First-principles data

KLiSnF6 in P-31c by r²SCAN => electron mass (in the ab plane) 0.77 m_e, electron mass (along c) 0.88 m_e
PuHCl5 in C2/c, monoclinic by r2SCAN+rVV10 => electron mass (at 18° from [101]) 4.2 m_e, electron mass (at 3° from [10−1]) 7.2 m_e, electron mass (along b) 14 m_e
KBaB5O9 in P2_1/c, monoclinic by r²SCAN => electron mass (along b) 0.62 m_e, electron mass (along [101]) 0.67 m_e, electron mass (at 24° from a) 0.83 m_e
C28H32N2O4S4 in P-1 by r2SCAN+rVV10 => electron mass (at 3° from b) 9.5 m_e, electron mass (at 14° from a) 16 m_e, electron mass (at 3° from the normal to the ab plane) 48 m_e
K2TlUS4 in P2/m by r2SCAN+rVV10 => electron mass (along b) 14 m_e, electron mass (at 2° from c) 45 m_e
SrHf(PO4)2 in C2/m, monoclinic by r²SCAN => electron mass (along b) 0.96 m_e, electron mass (at 11° from c) 2.8 m_e, electron mass (at 11° from the normal to the bc plane) 5.9 m_e
KNbB2O6 in Pmn21 by r²SCAN => electron mass (along b) 0.89 m_e, electron mass (along c) 2.0 m_e, electron mass (along a) 3.2 m_e
AuAsSe in P2_1/c, monoclinic by r2SCAN+rVV10 => electron mass (at 2° from [101]) 0.11 m_e, electron mass (at 2° from [10−1]) 0.27 m_e, electron mass (along b) 0.44 m_e
LaYZr2O7 in Imma, orthorhombic by r²SCAN => electron mass (along b) 0.83 m_e, electron mass (along c) 0.92 m_e, electron mass (along a) 0.99 m_e
SrCa7Mn6Cr2O23 in P1, triclinic by r2SCAN+U => electron mass (along a) 0.71 m_e, electron mass (along c) 1.7 m_e, electron mass (along b) 8.1 m_e
Y2ScIn3Se6 in C2/m, monoclinic by r2SCAN+rVV10 => electron mass (along a) 0.58 m_e, electron mass (along b) 0.73 m_e, electron mass (normal to the ab plane) 11 m_e
TlCuZrS3 in Cmcm, orthorhombic by r²SCAN => electron mass (along a) 0.33 m_e, electron mass (along c) 2.6 m_e, electron mass (along b) 5.0 m_e